Computed values

## gaseous CrO2H(NMe2), name: (dimethylamido)hydridodioxochromium
ωB97M-V without VV10//ωB97X-D3(BJ) results
remark: not checked against measurements
mean static electronic polarizability: 11.7 Å³

## gaseous Ni(dmae)2, name: bis(2-dimethylaminoethoxo)nickel
ωB97M-V without VV10//ωB97X-D3(BJ) results
remark: not checked against measurements
mean static electronic polarizability: 21.9 Å³

## gaseous Cr(C2H4)(CO)5, name: pentacarbonyl(ethylene)chromium
ωB97M-V without VV10//ωB97X-D3(BJ) results
remark: not checked against measurements
mean static electronic polarizability: 19.9 Å³

## gaseous CoCp(NCMe), name: (acetonitrile)(cyclopentadienyl)cobalt
ωB97M-V without VV10//ωB97X-D3(BJ) results
remark: not checked against measurements; a ground state's spin is unsure
mean static electronic polarizability: 16.7 Å³

## gaseous AsMe2(OtBu), name: (tert-butoxy)dimethylarsine
ωB97M-V without VV10//ωB97X-D3(BJ) results
remark: not checked against measurements
mean static electronic polarizability: 16.9 Å³

## gaseous Ni(vtms)(CO)3, name: tricarbonyl(vinyltrimethylsilane)nickel
ωB97M-V without VV10//ωB97X-D3(BJ) results
remark: not checked against measurements
mean static electronic polarizability: 23.4 Å³

## gaseous AsCl2(OiPr), name: dichloro(isopropoxy)arsine
ωB97M-V without VV10//ωB97X-D3(BJ) results
remark: not checked against measurements
mean static electronic polarizability: 15.0 Å³

## gaseous Zr(vinyl)(NMe2)3, name: tris(dimethylamido)(vinyl)zirconium
ωB97M-V without VV10//ωB97X-D3(BJ) results
remark: not checked against measurements
mean static electronic polarizability: 26.3 Å³